Compound & Space group & System & Theory & Result \\
\hline
MnFe$_2$Ni$_3$ & P2/m, monoclinic & -0.75% biaxial strain in the (001) plane & DFT-PBEsol & lattice parameter along the a axis 4.285 Å; b lattice parameter 2.444 Å; c-axis length 6.098 Å; theoretical density 8.912 g cm⁻³; average nearest-neighbor distance ⟨d$_{NN}$⟩ 2.440 Å; shortest bond length from Mn to its first coordination sphere 2.444 Å \\
YScN$_2$ & P2/m, monoclinic & - & DFT-PBEsol & energy difference ΔE with respect to the C2/m ordered configuration 26.44 meV/atom \\